Simulation summary

HSE gives the Sn-In pair (Sn_Si–In_Si) in diamond cubic Si in #227 (charge 0, spin 1/2, about C3v symmetry, nucleus: Si with 4 Si at 2.35 to 2.36 Å, 3.76 Å from the atom with the most spin, mean of 3 alike) a site spin magnetisation (Voronoi-cell integration) of 0.030 electrons, an atomic s spin population ρ_s (PAW sphere) of 0.001 electrons, a site-projected net spin of p character (PAW sphere) of 0.012 electrons and an atomic d spin population ρ_d (PAW sphere) of 0.002 electrons.

PBE0-D3(BJ)//ωB97X-D3(BJ) predicts that gaseous SO2Br2 (name: dibromodioxosulfur) (remark: not checked against measurements) has an IE_v of 11.07 eV, an adiabatic IE of 10.82 eV, a VEA of 1.73 eV, an adiabatic electron affinity (EA_a) of 3.19 eV and an anion VDE of 4.30 eV.

PBEsol on rescaled r2SCAN geometries (VASP) gives Ga_Si at the (4,1) SF on (0001) in SiC in #186 (4H polytype, Zhdanov notation read towards the Si face, charge state -1) (remark: not checked against measurements; uncertain by about 0.005 eV from the potential step across the fault) a segregation energy (on the site nearest the fault plane, negative if bound, from the bulk's hexagonal site, from the side of the polar fault on which the guest's energy is lower) of 0.021 eV and a segregation energy (on the lowest site near the fault, negative if bound, from the bulk's hexagonal site, from the side of the polar fault on which the guest's energy is lower) of -0.060 eV.

r2SCAN+rVV10 gives the reaction Ru(tmm)(CO)3 → Ru(tmm)(CO)2* + CO* (Ru(tmm)(CO)3 = tricarbonyl(trimethylenemethane)ruthenium) at a full inhibitor layer of trimethylamine (bound by NMe3 → C3H8N* + ½ H2; 3.2 per nm²) on bare Ru(0001) surface (surface cell area 1.57 nm²) (remark: other bonds change too; the inhibitors move aside, over an unknown barrier) a smaller reactive Ru-C separation at the transition state of 1.95 Å, a longer reacting Ru-C distance at the transition state of 2.47 Å and a reacting Ru-Ru distance at the TS of 2.95 Å.

rev-vdW-DF2//r2SCAN+rVV10 gives the reaction O-H* + Ta(NtBu)(NMe2)3 → O-Ta(NHtBu)(NMe2)3* (Ta(NtBu)(NMe2)3 = (tert-butylimido)tris(dimethylamido)tantalum) on a-SiO2 with a surface OH coverage of 4.1 per nm² (surface cell area 1.45 nm²) (remark: not checked against measurements; one patch of a glass that a learned potential made; the reference surface relaxed to a lower form; the slab has a lower form) a ΔE_r for forming the adsorbed products from the non-interacting reactants of -2.28 eV.

PBEsol ΔSCF on r2SCAN+rVV10 geometries predicts that a surface Mo atom (bonded to 10 Mo, and to C and Mo of the adsorbate; 0.1 Å above the adsorbate-free surface's top heavy atom) beside intact adsorbed Mo(C6H6)2 on pristine Mo(110) (surface coverage 0.89 nm⁻²) (remark: its lab check passed, but had no case like this; partly dissociated, with a bond stretched by over 18%; at best metastable, as a reacted form is lower) has a Mo 3d5/2 core-level binding energy (CLBE, Fermi-level reference, aligned to one measured peak) of 227.85 eV and a Mo 3d5/2 BE shift from the substrate signal of -0.04 eV.

HSE predicts that an adatom of O on the S face on free-standing monolayer MoSSe (Janus 2H) (remark: not checked against measurements) has a binding energy of the free neutral atom to the sheet (positive if bound) of 3.06 eV.

HSE predicts that a-InGaZnO (In:Ga:Zn = 5:1:6) with one O atom replaced by Cl (O site, first-shell Zn at 1.91, 1.93, 1.94 and 1.98 Å in the undefected cell) (remark: a learned potential made the glass; not checked against measurements; one site in one model; in a larger cell the conduction band may take its electrons) has a (+/−) level's depth below the conduction band minimum of -0.57 eV.

r²SCAN predicts that an O atom (bonded to 1 In, 1 Ga and 2 Zn at 1.92 to 2.26 Å) in a-InGaZnO4 (melt-quench model no. 7, without defects) (remark: such values missed their lab check; a learned potential made the glass) has a ¹⁷O quadrupolar coupling constant C_Q of -1.31 MHz and a quadrupolar asymmetry parameter η_Q of 0.59.

r2SCAN ΔSCF on r2SCAN+rVV10 geometries predicts that a surface Ti atom (bonded to H and 8 Si, and to C and In of the adsorbate; level with the adsorbate-free surface's top heavy atom) beside reacted InMe3 (split into C2H6In (on Si and Ti) and CH3 (on Si)) on bare C54-TiSi2(001) (coverage 0.64 per nm²) (remark: its lab check passed, but had no case like this; the thin slab distorts; the surface is metastable, as it has a lower form; other products may be lower) has a Ti 2p3/2 BE shift from the substrate signal of 0.68 eV, a Ti 2p3/2 XPS shift due to initial-state effects, measured from the substrate's own peak of 1.07 eV and a relaxation contribution to the Ti 2p3/2 chemical shift with respect to the substrate peak of -0.39 eV.

rev-vdW-DF2 predicts that atomic fluorine occupying a subsurface interstice of nickel/silicon-terminated NiSi(111) (axes b < a < c, 1.3 F atoms/nm², most stable site 2.15 to 4.3 Å deep) (remark: a host atom moved far off its site) has a largest shift in a host atom's position of 1.35 Å and a strain energy in the host matrix of 2.29 eV.

HISS predicts that a Si dangling bond backed by two O and one Si near the SiO2/Si(110) interface (1.4 Å into the amorphous SiO2 from interface 1, total charge 0, reaction: Si• + H2O → Si-OH + H) (remark: one path at one site in one model; the released atom ends up bonded, not free; an end point may not be fully relaxed; the path dips below its start; not checked against measurements) has a reaction energy of -0.52 eV.

HSE predicts that Al on Hf's site next to interstitial H in monoclinic HfO2 in P21/c (charge -1, spin 1/2, about C1 symmetry, nucleus: Hf with 7 O at 2.06 to 2.28 Å, 3.27 Å from the atom with the most spin) (remark: hardly checked against measurements for such a metal; this charge is never the stable one; the orbital term is left out, and may be large; the isotropic part lacks core polarization) has a ¹⁷⁷Hf A-tensor eigenvalue of smallest magnitude of -4.27 MHz, an intermediate-magnitude principal value of the ¹⁷⁷Hf hyperfine tensor of -11.0 MHz and a principal component of A(¹⁷⁷Hf) with the largest absolute value of -13.6 MHz.

optB88-vdW//rev-vdW-DF2 gives CH3C adsorbed on Ni-terminated δ-Ni2Si(100) (axes b < a < c) (remark: the same calculation in rev-vdW-DF2 missed its lab check) a formation energy w.r.t. CH4(g) + H2(g) of 2.13 eV.

r2SCAN+rVV10//rev-vdW-DF2 predicts that dissociation of adsorbed SiHI2 into SiHI* and I* on Si-terminated CoSi2(111) (remark: the same calculation in rev-vdW-DF2 missed its lab check; the top lies below the separated reactants or products) has a reaction barrier measured from the adsorbed reactant of -0.10 eV.

PBEsol + transition-state theory with r2SCAN vibrations predicts that Mo5Si3 in I4/mcm (0.2 at.% excess Mo) (remark: the same calculation in r2SCAN missed its lab check on diffusion in compounds; a lower path may exist) has an in-plane (basal) diffusion activation energy Q at 300 °C for net transport of entire formula units (not tracer diffusion) of 5.32 eV, a base-10 logarithm of the in-plane (basal) formula-unit diffusion coefficient for net, non-tracer transport, in cm²/s, at 100 °C of -72.1, a base-10 logarithm of the in-plane (basal) formula-unit diffusion coefficient for net, non-tracer transport, in cm²/s, at 300 °C of -47.0 and a base-10 logarithm of the in-plane (basal) formula-unit diffusion coefficient for net, non-tracer transport, in cm²/s, at 400 °C of -40.1.

optB88-vdW//rev-vdW-DF2 predicts that the step NbI2* + H* → NbI* + HI* on NbSi2(10-12) with Si termination (remark: this method puts whole depositions too far uphill; the surface itself rearranges) has a reaction energy with each species adsorbed separately of 1.88 eV.

RPBE//r2SCAN+rVV10 predicts that I adsorbed on clean Ir(111), coverage 1.3 nm⁻² (0.76 nm² supercell) (remark: r2SCAN+rVV10 missed its lab check on level shifts) has an electronic work function of 4.64 eV and a change in work function from the unmodified surface of -0.72 eV.

ωB97X-D3(BJ) gives gaseous ZrClBr2⁺ (singlet, cation of: dibromochlorozirconium) a distance between the zirconium and chlorine atoms of 2.250 Å, a centre-to-ligand Zr–Br distance of 2.390 Å, a Br–Zr–Br angle of 110 degrees and a θ_Br-Zr-Cl of 110 degrees.

optB88-vdW//rev-vdW-DF2 predicts that cyclo[CH(CH3)CH2CH2CH2CH2] adsorbed on Rh(211) (remark: the same calculation in rev-vdW-DF2 missed its lab check on binding energies) has a harmonic-oscillator adsorption free energy at 10 Pa, 200 °C of 0.26 eV, a harmonic-oscillator adsorption free energy at 10 Pa, 300 °C of 0.52 eV and a harmonic-oscillator adsorption free energy at 10 Pa, 400 °C of 0.77 eV.

r2SCAN+rVV10 gives one Ta adatom on TiN(111) fully covered with NH at the bulk-continuation N sites (including reactions with the surface) (remark: this method missed its lab check; it reacts with the surface, and a lower structure may well be missing; an idealized termination) an adatom adsorption energy vs. free atom, sign chosen so that positive means bound of 8.35 eV.

LC-ωPBE gives an As DB (AsGaIn back-bonded) near Al2O3/In0.5Ga0.5As(001) with As termination (1.4 Å into the In0.5Ga0.5As from interface 2, the lower As-terminated (001) face of In0.5Ga0.5As against Al2O3, total charge 0, reaction: among the atoms of As• + H2O, a step that breaks O-H and forms As-H) (remark: one path at one site in one model; a more direct path may be much lower; not checked against measurements) an E_TS − E(DB⁰) − E(H2O, gas) of -0.59 eV.

rev-vdW-DF2 gives CH2CC* → CHCC* + H* on W(110) (remark: this method missed its lab check) a reaction barrier measured from the adsorbed reactant of 0.80 eV.

PBEsol + defect scattering theory gives antisite Al on the Rh sublattice (Al_Rh) in AlRh in #221 (remark: not checked against measurements) a residual resistivity per atomic percent in the dilute limit of 17.7 μΩ cm per at.%.